Computed values

Calculations on gas-phase GeF⁺ production via e⁻ + GeF(OH) → GeF⁺ + OH + 2e⁻ with ωB97M-V//ωB97X-D3(BJ) (remark: not checked against measurements) yield a minimum energy thermochemically required for the reaction at 0 K of 12.03 eV.

Calculations on the reaction Si-O + HF → Si-F + H-O of one molecule with one Si-O bond in glassy SiO_x at x = 1.75 (Si40O70 structural model) (one bond selected for low E_TS, r = 1.63 Å, CN(attacked Si) = 4 O, CN(leaving O) = 2 Si, θ(Si–O–Si) = 119°) with r²SCAN+rVV10 (remark: barely checked against measurements; the glass is a bond-switching model; probably about 0.2 eV too low, to judge by coupled cluster on molecules; the attacked bond doesn't fully break) yield an E_TS (vs. free gas + empty glass) of 0.39 eV and an E_act with respect to the molecule's most favorable state next to the bond of 0.78 eV.

Calculations on the Pd monovacancy on the Pd termination of Fe2P-type Pd2Si(10-11) (unreconstructed, termination with the lowest surface energy) with DFT (r2SCAN) (remark: not checked against measurements; a lower path may exist; the crystal distorts easily, so it may depend on the cell; the path runs obliquely to this direction) yield a TS imaginary frequency, magnitude, across [010] of 1.5 THz.

With RPBE ΔSCF on r²SCAN+rVV10 geometries, we obtain for a C atom (bonded to O and Ru, and to 3 Ru of the surface; one of 3 alike) of intact adsorbed tricarbonyl(1,3-cyclohexadiene)ruthenium on O-precovered Ru(0001) (0.25 ML, hcp sites, 2×2) (coverage = 0.99/nm2) (remark: its lab check passed, but had no case like this) a C 1s BE (vs. E_F, one-point calibration to experiment) of 285.47 eV.

With DFT (r2SCAN), we obtain for a Zn atom (bonded to 4 O; 2.27 Å from the defect) at an O vacancy holding two H (charge +2; as one H on metal and a hydroxyl; the missing O was bonded to 1 In and 3 Zn; nearest metals Zn at 1.8 Å, In at 2.0 Å, Zn at 2.4 Å, Zn at 2.4 Å and In at 3.6 Å) in In-Ga-Zn oxide (amorphous, 5:1:6 metal atomic ratio) (remark: such values missed their lab check; a learned potential made the glass; includes a lasting rearrangement of the glass; the sign means little, as η is near 1) a ⁶⁷Zn quadrupole coupling C_Q (eQV_zz/h) of 13.8 MHz and an asymmetry parameter η of the electric field gradient tensor of 0.94.

Calculations on Cl on O's site in rhombohedral LaAlO3 (R-3c) with r²SCAN with HSE06 band edges (remark: a further charge may be stable; this method missed its lab check) yield a max. stable charge state q of 1 e and a lowest stable net charge of 0.00 e.

Calculations on RuO4 adsorbed on a full inhibitor layer of octylphosphonic acid (bound by OctPO3H2 + OH* → PC8H18O3* + H2O; 0.7 per nm²) on SiOCH, modeled as methylated amorphous SiO2 with 2.8 Si-CH3 and 1.4 OH per nm² (A = 1.45 nm² per cell) with transition-state theory on ωB97M-V//r²SCAN+rVV10 (remark: not checked against measurements; one patch of a glass that a learned potential made; the slab may have a lower form; with estimated vibrations) yield an activation energy of non-dissociative desorption at 250 °C (Arrhenius) of 0.38 eV, a log10 k_des (k_des in s⁻¹) for desorption of the intact molecule at 150 °C of 10.9, a log10 k_des (k_des in s⁻¹) for desorption of the intact molecule at 250 °C of 11.8 and a log10 k_des (k_des in s⁻¹) for desorption of the intact molecule at 350 °C of 12.3.

With r²SCAN+rVV10 + harmonic transition-state theory on rescaled r²SCAN geometries and vibrations, we obtain for O migration by the interstitial mechanism in W (Pm-3n) (remark: the same calculation in r2SCAN missed its lab check on diffusivities) a log10 of the diffusion coefficient in m²/s at 100 °C of -22.9, a log10 of the diffusion coefficient in m²/s at 400 °C of -15.5, a log10 of the diffusion coefficient in m²/s at 800 °C of -12.1, an activation energy for diffusion from the Arrhenius slope at 400 °C of 1.22 eV and a log10 of the diffusion pre-exponential factor D_0 (m²/s) at 400 °C of -6.4.

Calculations on the etch step *TiCl + *Cl → TiCl2(g) (the Ti is an adatom, and takes Cl from the terrace) on Ti(0001) + 5.1 Cl nm⁻² (terrace) (surface area of 1.19 nm² per cell) with RPBE//r²SCAN+rVV10 (remark: not checked against measurements; its electronic state is in doubt; r2SCAN+rVV10's magnetism here may be an artefact; the open-shell product is less sure; the saddle may be that of another motion) yield an effective activation energy E_a,eff (largest uphill climb from any state to a later one, desorption included) of 3.57 eV.

With ωB97M-V//PBE0-D3(BJ), we obtain for the gas-phase reaction Sb(OH) → Sb + OH (remark: not checked against measurements) a bond dissociation enthalpy (BDE) at 298 K of 300.2 kJ/mol, a reaction Gibbs energy, Δ_rG, at T = 298 K and p = 1 bar of 270 kJ/mol, a reaction Gibbs energy, Δ_rG, at T = 500 K and p = 1 bar of 249 kJ/mol and a reaction Gibbs energy, Δ_rG, at T = 700 K and p = 1 bar of 228 kJ/mol.

Calculations on the surface reaction Mo(C2H5)Br3_ads → Mo(C2H4)Br3_ads + H_ads on single-crystal Mo(110) with rev-vdW-DF2 yield a length of the breaking C-H bond in the transition state of 1.51 angstrom, a ν_imag of the transition state (magnitude, slab frozen) of 1003 cm^-1, a Bader charge on the adsorbate in the transition state (net) of -1.72 e and a ΔZPE‡ (forward) of -0.17 eV.

With r²SCAN+rVV10, we obtain for the etch step (*Si)SiF3 + *Si-F → *Si-*Si + SiF4(g) (SiF4 leaving, with a neighbour's F; once the site has reacted with 2 F2) on Si(110) with a single fluorine atom chemisorbed on each first-layer silicon atom (simulation cell of 1.25 nm²) (remark: may include the relief of strain in an etched pit) a Δμ_⊥ per cell (outward positive, post-step minus pre-step surface, any gas product gone) of 0.10 e Å.